Q: What does HSE06 hybrid DFT give for the manganese–fluorine complex (Mn_Ga–Fᵢ) in wurtzite GaN (space group P6₃mc) (charge +2, spin 1/2, about Cs symmetry, nucleus: Ga with 4 N at 1.92 to 2.01 Å, 3.04 Å from the atom with the most spin, mean of 2 alike) (remark: may be spin-contaminated; the isotropic part lacks core polarization)?
A: The principal value of A(⁶⁹Ga) closest to zero is 30.0 MHz, the ⁶⁹Ga principal hyperfine coupling constant (second largest in magnitude) is 31.0 MHz and the gallium-69 hyperfine parameter along the principal axis of strongest coupling is 38.6 MHz.